First-principles data

compound  space group  case  expt.  method  remark  result
SnGeO2  Cmc21  -  -  rev-vdW-DF2  -  directional harmonic mean hole mass ⟨1/m_h*⟩⁻¹ 1.011 m₀
GeSi2N4  Cc  -  -  DFT-LDA  doubtful  directional harmonic mean hole mass ⟨1/m_h*⟩⁻¹ 1.394 m₀
β-germanium(IV) nitride  P6_3/m  -  -  r²SCAN+D3(BJ)  doubtful  directional harmonic mean hole mass ⟨1/m_h*⟩⁻¹ 6.225 m₀
Sn3SiO8  P2  +2% axial strain in the [100] direction  -  DFT (PBE)  doubtful  directional harmonic mean hole mass ⟨1/m_h*⟩⁻¹ 2.194 m₀
CdZn2Te3  P3m1  +2% uniaxial strain along [1-100], other dimensions held  -  DFT (PBE)  -  directional harmonic mean hole mass ⟨1/m_h*⟩⁻¹ 0.165 m₀; strain-induced change in total energy 2.560 meV/atom; tension-positive uniaxial stress 1.277 GPa
Zn2GaAl3O8  R-3m  -  -  DFT (PBE)  doubtful  directional harmonic mean hole mass ⟨1/m_h*⟩⁻¹ 0.828 m₀
In4SeS3  P3m1  -  -  optB88-vdW  -  directional harmonic mean hole mass ⟨1/m_h*⟩⁻¹ 0.193 m₀
BaSrZr2O6  Amm2  +2.4% biaxial (100) strain at constant perpendicular cell length  -  DFT (PBE)  -  directional harmonic mean hole mass ⟨1/m_h*⟩⁻¹ 1.504 m₀; strain-induced change in total energy 15.68 meV/atom; average in-plane stress (tensile positive) 6.657 GPa
AlB5N6  P-62m  -  -  GFN1-xTB (tight binding)  doubtful  directional harmonic mean hole mass ⟨1/m_h*⟩⁻¹ 1.474 m₀
gallium(II) telluride  -  2D form  -  DFT-LDA  -  directional harmonic mean hole mass ⟨1/m_h*⟩⁻¹ 1.980 m₀
ScZnAlO4  R3m  -3% biaxial (0001) strain at constant perpendicular cell length  -  DFT (PBEsol)  doubtful  directional harmonic mean hole mass ⟨1/m_h*⟩⁻¹ 1.786 m₀
ScGe2SbTe5  P3m1  -  -  GLLB-SC  -  directional harmonic mean hole mass ⟨1/m_h*⟩⁻¹ 0.126 m₀
Be3HgS2Se2  R3m  -  -  DFT (PBEsol)  -  directional harmonic mean hole mass ⟨1/m_h*⟩⁻¹ 0.348 m₀
hexagonal zinc(II) selenide  -  -1.5% equibiaxial strain in (0001)  unstrained ZnSe (zincblende, F-43m): hole mass 0.6 m_e (300 K)  WC  -  directional harmonic mean hole mass ⟨1/m_h*⟩⁻¹ 0.235 m₀
GaAl4P5  Cm  -  -  r2SCAN meta-GGA  -  directional harmonic mean hole mass ⟨1/m_h*⟩⁻¹ 0.339 m₀
Li2TiWO6  P4/mmm  -  -  r2SCAN meta-GGA  doubtful  directional harmonic mean hole mass ⟨1/m_h*⟩⁻¹ 1.445 m₀